Calculated properties

formula & space group & theory & K0 [GPa] & measured \\
\hline
K2BiSbTe4 & C2/m, No. 12 & PBEsol & 28 & - \\
In3GaN2As2 & P-4m2, No. 115 & PET-OMAD-S (machine-learned potential) & 85 & - \\
half-Heusler YAuSn & - & PBEsol & 91 & - \\
ordered Ta0.8Nb0.2C & R-3m, No. 166 & PET-MAD-S 1.6 (machine-learned potential) & 247 & - \\
HfWZr2Si4 & Pm & PET-OMat-S (machine-learned potential) & 158 & - \\
Ag3Cu3In2 & Pmm2, No. 25 & PET-OMat-S (machine-learned potential) & 90 & - \\
In4AsN3 & P-43m, No. 215 & r²SCAN & 108 & - \\
Fe2CoNi & P4/mmm, No. 123 & EAM (force field) & 141 & - \\
Mn2Fe5Ni & Amm2, No. 38 & MEAM (force field) & 160 & - \\
4H-Ge & P63/mmc & CHGNet 0.3.0 (machine-learned potential) & 55 & Ge (phase not stated): bulk modulus 77 GPa (powder, from equation-of-state fit, energy-dispersive X-ray diffraction) \\
CdHgZnTe3 & Cc, No. 9 & PET-OMat-S (machine-learned potential) & 36 & - \\
YScInN3 & Imm2, No. 44 & MACE-MPA-0 (machine-learned potential) & 172 & - \\